Simulation summary

## Fe4As2O9 (space group Pbam)
r2SCAN+U results
volumetric mass density: 4.44 g/cm3
decomposition energy (negative if stable): 14 meV/atom

## Sr8Mn7O22 (space group Cmce)
r2SCAN+U results
volumetric mass density: 5.13 g/cm3
decomposition energy (negative if stable): 22 meV/atom

## In2Ga3O7 (space group R-3m)
r2SCAN results
volumetric mass density: 6.60 g/cm3
decomposition energy (negative if stable): 98 meV/atom
E_coh per atom: 4.62 eV/atom

## Cs2O (space group Pn-3m)
r2SCAN+rVV10 results
volumetric mass density: 3.63 g/cm3
decomposition energy (negative if stable): 344 meV/atom
E_coh per atom: 2.32 eV/atom
experiment: Cs2O (R-3m): cohesive energy 2.5 eV per atom; Cs2O (hexagonal, R-3m): density 4.65 g/cm³ (298 K)

## Ag4CdP12 (space group P21/c)
r2SCAN results
volumetric mass density: 4.60 g/cm3
decomposition energy (negative if stable): 8 meV/atom
E_coh per atom: 3.20 eV/atom

## HfAlB4 (space group P6/mmm)
r2SCAN results
volumetric mass density: 7.49 g/cm3
decomposition energy (negative if stable): 90 meV/atom
E_coh per atom: 6.27 eV/atom
density of states at the Fermi energy: 0.21 per eV per atom

## TiNbB4 (space group P6/mmm)
r2SCAN results
volumetric mass density: 5.75 g/cm3
decomposition energy (negative if stable): -4 meV/atom
E_coh per atom: 6.91 eV/atom
density of states at the Fermi energy: 0.23 per eV per atom

## Ga8Ge (space group Fmmm)
r2SCAN results
volumetric mass density: 6.41 g/cm3
decomposition energy (negative if stable): 136 meV/atom
E_coh per atom: 2.82 eV/atom
density of states at the Fermi energy: 0.39 per eV per atom